AlH3(N(CH3)3) adsorbed on the (0001) surface of ruthenium precovered with 9.8 O per nm², surface cell area 1.02 nm² by rev-vdW-DF2 (remark: it may split as it lands) => net QTAIM charge on the adsorbate 0.90 e, adsorption-induced work function change -2.78 eV, ω_max of the adsorbate (harmonic) 3041 cm-1
interstitial N at the coincidence interface of Si-terminated CoSi2(111) with N-terminated wurtzite AlN(000-1), area per solute 1.10 nm², supercell with 9:13 surface cells, rotation angle 13.9°, in-plane strains in AlN of 0.7% and 0.7% by RPBE (remark: the same calculation in r2SCAN missed its lab check; an idealized interface, with no sites tried inside the AlN; the conductor would break within itself first; includes a transfer of charge that parted faces wouldn't have) => change in Griffith work of interfacial separation per solute atom (Rice-Wang, negative if embrittling), solute on the AlN fracture surface -0.04 eV
gas-phase ion-pair formation e⁻ + SnCl3(NMe2) → SnCl3⁻ + NMe2⁺ (rearranged) + e⁻ by PBE0-D3(BJ)//ωB97X-D3(BJ) (remark: not checked against measurements) => E_th (thermochemical, 0 K) 4.22 eV
wurtzite aluminum nitride (space group P63mc), Ti–Hf defect pair (Ti_Al–Hf_Al), charge -1, spin 3/2, about C1 symmetry, nucleus: Al with 4 N at 1.85 to 1.92 Å, 2.93 Å from the atom with the most spin by r²SCAN on HSE06 geometries (remark: the ground state is unsure) => quadrupole coupling constant C_Q(²⁷Al) -3.97 MHz, net spin within the atom's Voronoi cell 0.113 electrons
α-quartz SiO2(0001) with a geminal silanol density of 9.7 nm⁻², band of the O-H stretch of hydrogen-bonded OH bonded to Si (the higher in wavenumber of 2 such; one mode per cell) at the reacting site before the step O-H* + SiMe3(NMe2) → O-SiMe3* + HNMe2, cell area 1.4 nm² by GGA-PBEsol (remark: not checked against measurements; rough, from few k-points) => integrated IR absorption intensity per cell, summed over both in-plane polarisations 980 km/mol
surface-fluorinated monoclinic HfO2(001) bearing 7.6 bridging fluorine atoms per square nanometer, surface Hf atom (bonded to 4 O and 2 F, and to As of the adsorbate; 1.0 Å below the adsorbate-free surface's top heavy atom) beside intact adsorbed AsH3, surface coverage 0.95 nm⁻² by r²SCAN ΔSCF on r²SCAN+rVV10 geometries (remark: its lab check passed, but had no case like this; one of several forms of this termination; the surface is metastable, as it has a lower form; less sure for a transition metal in a compound) => Hf 4f7/2 relative binding energy (substrate line set to zero) 0.02 eV, initial-state contribution to the Hf 4f7/2 core-level shift relative to the substrate peak -0.17 eV, core-hole screening contribution to the Hf 4f7/2 BE shift relative to the substrate signal 0.19 eV
cubic yttria, N–Al defect pair (N_O–Al_Y), charge +4, C1 symmetry, atom: the defect's Al, with 3 O, 1 N and 1 Y as neighbours by r²SCAN => ω_E (stiffest axis, all other atoms clamped) 612 cm-1, single-atom vibrational frequency along the axis of intermediate stiffness with all other atoms frozen 510 cm-1, ν̃_E (softest axis, all other atoms fixed) 477 cm-1
a-In–Ga–Zn–O with cation ratio In:Ga:Zn = 5:1:3, O atom (bonded to 3 In and 1 Zn; 2.83 Å from the defect) at interstitial H (charge -1; as H on metal; nearest metals In at 2.0 Å, In at 2.0 Å, Zn at 2.6 Å, Zn at 3.0 Å and Ga at 3.2 Å) by r²SCAN (remark: such values missed their lab check; a learned potential made the glass; usually not the lowest form at this charge) => C_Q(¹⁷O) -1.54 MHz, quadrupolar asymmetry 0.34
bare m-WO3(001) surface, etch step *W + *OH + HF(g) → *W-F + H2O(g) (HF turning OH into H2O; once the site has reacted with 1 HF), 1.08 nm² surface cell by rev-vdW-DF2//r²SCAN+rVV10 (remark: not checked against measurements) => adsorption energy of the unreacted molecule (negative = exothermic) -0.74 eV, E_rxn, isolated reactants to isolated products 1.27 eV, reaction energy from the separated reactants to the separated products, at the best site found 0.08 eV, reaction energy before product desorption, relative to the separated reactants -0.78 eV
alpha-gallium nitride, vacancy–Mn defect pair (V_N–Mn_Ga), total magnetization (μB): 4 for q = +3, 3 for q = +2 by HISS (remark: a lower electronic state was found; other motions may carry the capture; such barriers missed their lab check, and real ones can be far lower) => activation barrier for capture of an electron at charge +3, Marcus model 1.61 eV
a-In–Ga–Zn–O with cation ratio In:Ga:Zn = 1:2:1, O atom (bonded to 3 Ga; 3.76 Å from the defect) at interstitial H (charge +1; as a hydroxyl; nearest metals Ga at 2.4 Å, Ga at 2.4 Å, Zn at 2.6 Å, Zn at 2.7 Å and In at 2.8 Å) by r²SCAN (remark: such values missed their lab check; a learned potential made the glass) => C_Q(¹⁷O) 6.30 MHz, quadrupolar asymmetry 0.26
[Ti(H2O)6]³⁺ + H3SiO4⁻ ⇌ [Ti(H3SiO4)(H2O)5]²⁺ + H2O in water, ligand, in any protonation state: silicate by ωB97M-V/SMD//B3LYP-D4 with no outer waters (remark: this method missed its lab check; the method's mean absolute error on like measurements is 9.3 log units) => log K for binding at 25 °C 22.5, Δ_rG° at 25 °C -128.3 kJ/mol
first intermediate in the aqueous cleavage of the Si-N bond of Si(NHSiH3)(NH2)2-NH2 (a cluster model of silicon nitride) by HO2⁻ (keeping its O-O bond), 3 further explicit waters, etchant at 1 mol/L, associative path; at this point: adduct by B3LYP-D4/C-PCM => distance between the central Si and the leaving N 1.839 Å, new Si–O bond length 1.923 Å, new bond–leaving group bond angle 174 degrees
zinc-blende SiGe (space group F-43m), Sb–P defect pair (Sb_Si–P_Ge), an ordered alloy, charge +1, spin 1/2, about C3v symmetry, nucleus: Si with 4 Ge at 2.40 Å, 5.83 Å from the atom with the most spin, mean of 3 alike by r²SCAN on HSE06 geometries => net spin within the atom's Voronoi cell 0.015 electrons
clean Mo(110) surface, surface Mo atom (bonded to 10 Mo, and to Al of the adsorbate; level with the adsorbate-free surface's top heavy atom; one of 2 alike) beside reacted AlMeCl2 (split into CH3Al (on Mo) and 2 × Cl (on Mo)), surface coverage 0.89 nm⁻² by PBEsol ΔSCF on r²SCAN+rVV10 geometries (remark: its lab check passed, but had no case like this; other products may be lower) => Mo 3d5/2 core-level binding energy (CLBE, Fermi-level reference, aligned to one measured peak) 227.55 eV, Mo 3d5/2 relative binding energy (substrate line set to zero) -0.35 eV
the gas-phase dissociation MgCpPh⁻ → MgPh + Cp⁻ by ωB97M-V//ωB97X-D3(BJ) (remark: not checked against measurements) => fragmentation energy at 0 K 1.87 eV
H_i near the SiO2/Si0.75Ge0.25(001) interface, Si0.75Ge0.25 strained to Si, 1.0 Å into the amorphous SiO2 from interface 2, bonded to 1 O at charge +1, bonded to 1 Si at charge -1, Fermi level at the VBM of Si0.75Ge0.25, against H2 molecules by r²SCAN (remark: one site in one model; its rebonding leaves an atom further out short of a bond; not checked against measurements) => E^f (q = 0) 1.21 eV
reaction Ti(N(CH3)2)2Cl2* → Ti(N(CH3)2)Cl2* + N(CH3)2* on Si-terminated C54-TiSi2(111) precovered with 5.1 I per nm², surface cell area 1.36 nm² by harmonic transition-state theory on r²SCAN+rVV10//rev-vdW-DF2 (remark: the same calculation in rev-vdW-DF2 missed its lab check on clean surfaces' barriers; the surface itself rearranges; any barrier to entering the layer is left out; only an estimate, as no saddle converged; may be too fast, as any rise to the separated fragments isn't counted) => log10(reaction probability per collision from the gas) at 300 °C, site blocking by the layer ignored -9.1
layered hexagonal Zn0.67Mg0.33O, held flat, with In substituted on 4.17% of cation sites and 2.08% of cation sites left vacant for charge compensation, fully relaxed, single Zn29Mg16In2O48 SQS by LDA (remark: not checked against measurements) => a 3.423 Å, lattice constant c 4.305 Å
reaction Al(CH3)3* → Al(CH3)2* + CH3* on Al/Ir-terminated IrAl(110) precovered with 7.8 CH3 per nm², surface cell area 1.02 nm² by RPBE//rev-vdW-DF2 (remark: this method puts whole depositions too far uphill; an adsorbed state may be short-lived) => ΔE_rxn (species adsorbed separately) 2.55 eV
transition state for diffusion of B into the Mo/Si-terminated tetragonal MoSi2(110) surface, B at 1.9 at./nm², between its strongest binding sites on the surface and within 2.15 Å below it by rev-vdW-DF2 (remark: the highest saddle may be that of a move along the surface; the saddle leads to a state with a displaced host atom) => largest shift in a host atom's position 0.94 Å, energy penalty for host lattice deformation 1.20 eV
O at an interstitial site in amorphous In-Ga-Zn oxide (In:Ga:Zn = 1:3:6 at. ratio), site where the defect resides as a peroxide in charge state 0, first O coordinated by Zn (1.92, 1.95, 2.24 Å), second O by Zn (1.98, 2.10 Å), Fermi level at the conduction band minimum, relative to ½O2 by HISS (remark: a learned potential made the glass; not checked against measurements, and a related check on crystals missed; a single hole may be bound too weakly; one site in one model; includes a lasting rearrangement of the glass) => defect formation energy E^f[X^q] for q = -1 -0.71 eV
bare Ge(100), with buckled dimers (p(2×2)), C atom (in C6H18HfN3; bonded to 3 H and N; C-N 1.46 Å; one of 4 alike) of the adsorbed product of the step Hf(NMe2)3* → Hf(NMe2)2* + NMe2* (earlier: Hf(NMe2)4 dissociates at its bond to NMe2), coverage 0.78 per nm² by PBEsol ΔSCF on r²SCAN+rVV10 geometries (remark: its lab check passed, but had no case like this; the product may have lower forms) => C 1s BE (vs. E_vac of the adsorbate-free surface, one-point calibration to experiment) 291.16 eV
Zn(C2H5)2 adsorbed on W(110) by rev-vdW-DF2 (remark: this method missed its lab check; some starts fell apart, so it may be short-lived) => E_ad (negative = bound) -1.81 eV, formation energy, ΔE_form, using solid Zn, CH4 gas and H2 gas as references 1.93 eV
clean Ir(111) surface, surface Ir atom (bonded to 9 Ir, and to Se of the adsorbate; 0.1 Å above the adsorbate-free surface's top heavy atom) beside intact adsorbed H2Se, surface coverage 0.98 nm⁻² by r²SCAN ΔSCF on r²SCAN+rVV10 geometries (remark: its lab check passed, but had no case like this; at best metastable, as a reacted form is lower) => Ir 4f7/2 core-level binding energy (CLBE, Fermi-level reference, aligned to one measured peak) 60.65 eV, Ir 4f7/2 relative binding energy (substrate line set to zero) -0.16 eV, initial-state contribution to the Ir 4f7/2 core-level shift relative to the substrate peak -0.31 eV, core-hole screening contribution to the Ir 4f7/2 BE shift relative to the substrate signal 0.15 eV
the reaction Rh(C2H4)2(acac)* → Rh(CH3C(O)CHC(CH2)O)(C2H4)2* + H* on Rh(111) precovered with 1.3 acac per nm², 1.57 nm² cell, acac: acetylacetonate by harmonic transition-state theory on optB88-vdW//rev-vdW-DF2 (remark: the same calculation in rev-vdW-DF2 missed its lab check on clean surfaces' barriers; may be too fast, as any rise to the separated fragments isn't counted) => log10 of the forward rate coefficient in s⁻¹ at 200 °C 7.4, log10 of the forward rate coefficient in s⁻¹ at 300 °C 8.4, log10 of the forward rate coefficient in s⁻¹ at 400 °C 9.1
Si(CH3)3 + NH3 abstraction channel of the gas-phase SiH(CH3)3 + NH2 reaction by PBE0-D3(BJ)//ωB97X-D3(BJ) (remark: the same calculation in ωB97M-V missed its lab check on activation energies) => ΔH‡ (298 K, doublet path, vs. separated reactants) 1.2 kJ/mol
polar Pca2₁ Hf0.5Zr0.5O2 with anion-site N at 3.12% and charge-compensating O vacancies at 1.56% of the O sites, (001) layer under equibiaxial strain of -2%, one Hf16Zr16O61N2 special quasi-random cell, domain-wall-free switching with interchange of spacer and polar sublayers by r²SCAN+rVV10 (remark: not checked against measurements) => activation barrier for ferroelectric switching 70.7 meV per formula unit, end-point energy difference of the switching path (final minus initial) at fixed dopant arrangement 39.7 meV per formula unit, ½ΔP on switching, c-axis component 57.5 μC cm⁻²
freestanding monolayer h-BN, one impact of a neutral 25 eV Ne atom, incident along the normal, on a line that passes 0.71 Å from B at the top and 0.73 Å from N at the top, slab at 0 K, at the moment of the greatest force on the projectile by r²SCAN (remark: not checked against measurements; one trajectory, not a mean) => potential energy V (zero for the slab at rest with the projectile far away) 12.73 eV
underdense amorphous InGaZnO4 of density 5.53 g/cm³, O atom (neighbours In at 2.16 Å (which has 6 O), Zn at 2.21 Å (5 O), In at 2.24 Å (4 O), In at 2.25 Å (6 O); 3.24 Å from the defect) at an O vacancy holding one H (charge 0; as H on metal; the missing O was bonded to 1 In, 1 Ga and 1 Zn; nearest metals Ga at 1.7 Å, Zn at 2.2 Å, In at 2.6 Å, Zn at 3.1 Å and Zn at 3.5 Å) by HSE06 on r²SCAN geometries (remark: not checked against measurements; a learned potential made the glass; this form is never the stable one in HSE06) => ¹⁷O a_iso -51.2 MHz, oxygen-17 principal hyperfine parameter A of smallest magnitude -38.7 MHz, intermediate-magnitude ¹⁷O A-tensor principal component -38.8 MHz, ¹⁷O hyperfine coupling A_zz (largest-magnitude principal value) -76.0 MHz
gas-phase dissociative ionization e⁻ + CrCp(CO)2(NO) → CrCp(CO)2 + NO⁺ + 2 e⁻ by B2GP-PLYP-D3(BJ)//ωB97X-D3(BJ) (remark: not checked against measurements; the double hybrid and the other functionals disagree; spin-contaminated) => E_th (thermochemical, 0 K) 13.91 eV
HfO2/SiO2 on Si(001), Si dangling bond (backed by two Si and one O) (charge +1; 1.0 Å into the Si from the Si/SiO2 interface at the channel's upper face; nearest its centre are Si at 0.0 Å, O at 1.6 Å and Si at 2.3 Å) in a stack by PBEsol on HSE06 geometries (remark: atoms' shifts narrowly missed their lab check; one small model of the interface) => defect-induced initial-state Si 2p CLS of a single atom at 0.0 Å from the centre of the defect 1.49 eV, defect-induced initial-state O 1s CLS of a single atom at 1.6 Å from the centre of the defect 0.85 eV, average initial-state Si 2p BE shift due to the defect for 2 atoms 2.3 Å from its center 0.71 eV, defect-induced initial-state Si 2p CLS of a single atom at 3.1 Å from the centre of the defect 0.38 eV, defect-induced initial-state Si 2p CLS of a single atom at 3.2 Å from the centre of the defect 0.50 eV, defect-induced initial-state O 1s CLS of a single atom at 3.3 Å from the centre of the defect 0.28 eV